First-principles data

HSE06-D3(BJ)//r2SCAN+rVV10 with a CCSD(T) cluster correction gives the etch step (*O)3SiBr + HF(g) + H2O(g) → (*O)3SiF + HBr(g) + H2O(g) (HF replacing Br, with H2O as the proton's relay) on α-cristobalite SiO2(101) surface with 4.9 single silanols/nm² (simulation box with 1.63 nm² in-plane area) (remark: not checked against measurements) a co-adsorption energy of both molecules before reaction (negative if bound) of -1.20 eV, a reaction energy (from the separated reactants to the separated products) of -0.56 eV, a reaction energy (from the separated reactants to the adsorbed products, before desorption) of -1.18 eV and a desorption energy of both gaseous products of 0.62 eV.

r2SCAN+rVV10 gives the etch step (*Si)(*SiH)SiF2 + HF(g) + H2O(g) → (*SiH)SiF3 + *SiH + H2O(g) (HF breaking the Si-Si back bond, with H2O as the proton's relay; once the site has reacted with 1 HF) on Si(110), with one H on each top Si atom (1.25 nm² cell) (remark: not checked against measurements) a co-adsorption energy of both molecules before reaction (negative if bound) of -0.90 eV, a reaction energy (from the separated reactants to the separated products) of -1.98 eV, a reaction energy (from the separated reactants to the adsorbed products, before desorption) of -2.03 eV and a desorption energy of the gaseous product of 0.04 eV.